Simulation summary

## Mg/Hf co-substituted wurtzite GaN with cation-site fractions of 12.5% Mg and 12.5% Hf, zero stress, one Ga₃₆Mg₆Hf₆N₄₈ special quasirandom structure (SQS)
DFT (PBEsol) results
remark: not checked against measurements
c-axis longitudinal speed of sound under open-circuit conditions: 6.63 km s⁻¹

## wurtzite Al₀.₇₅Sc₀.₂₅N alloyed with Zn at 4.17% of the metal sites and O at 4.17% of the non-metal sites, zero stress, one Al₃₄Sc₁₂Zn₂N₄₆O₂ special quasirandom structure (SQS)
r2SCAN meta-GGA results
c-axis longitudinal speed of sound under open-circuit conditions: 9.20 km s⁻¹

## wurtzite ZnO with Be on 25% of the cation sites, (0001) film at -3% biaxial strain, one quasi-random Zn36Be12O48 cell
r2SCAN meta-GGA results
remark: not checked against measurements
c-axis longitudinal speed of sound under open-circuit conditions: 7.22 km s⁻¹

## wurtzite-structure ZnO with 25% of its cation sites occupied by Ca, (0001)-oriented film at 0% biaxial strain, single Zn₃₆Ca₁₂O₄₈ special quasirandom structure
r2SCAN+rVV10 results
remark: not checked against measurements
c-axis longitudinal speed of sound under open-circuit conditions: 5.95 km s⁻¹